DFT-r2SCAN run on LaO6RhTe (space group P-31c, No. 163) finished: ΔHf = -1.9 eV atom⁻¹
r2SCAN, from the optical spectrum run on C3TiZr2 (space group P-3m1, No. 164) finished: ωp,intra = 3.46 eV